At the LC-ωPBE-D3(BJ)/SMD//B3LYP-D4 level, the cleavage by aqueous HF of the Si–N bond of SiF2-NH in cyclic SiF2NH(SiH2NH)3, a cluster model for silicon nitride (3 further explicit waters, etchant at 1 mol/L, associative path) (remark: this method missed its lab check; ωB97M-V's Si-N barriers are far below those from measured etch rates) shows a Gibbs energy barrier at 25 °C (largest rise from the reactants or any minimum reached first) of 39.5 kJ/mol and a log10 of the Eyring rate per bond in s⁻¹ (25 °C, 1 mol/L of etchant) of 5.9.
At the ωB97M-V/C-PCM//B3LYP-D4 level, the aqueous reaction SiF2NH(SiH2NH)3 (ring cluster model of silicon nitride) + OH⁻ with Si–N cleavage at SiF2-NH (3 further explicit waters, etchant at 1 mol/L, an alternative to the lowest path found, associative path) (remark: this method missed its lab check; ωB97M-V's Si-N barriers are far below those from measured etch rates) shows a Gibbs energy barrier at 25 °C (largest rise from the reactants or any minimum reached first) of 64.8 kJ/mol.